Formula, Symmetry, Method, Remark, Highest optical phonon frequency at Γ [cm^-1]
TaMg2N3, C2/c, DFT-r2SCAN, without LO-TO splitting, 813